DFT (LDA) predicts that the neutral Te vacancy (site 3 of 3) in PbZrTe₃ (lead zirconium telluride) (space group No. 160) (relative to the pure elements, supercell of 35 atoms) (remark: doubtful: it includes the strain energy of another functional's geometry) has a ΔEf of 1.07 eV.
DFT-PBE predicts that the (101) surface of CuO (space group P42/mmc) (5.1 Å film) has a density of electronic states g(E) within roughly 0.2 eV on either side of the Fermi level of 0.723 states/eV per atom.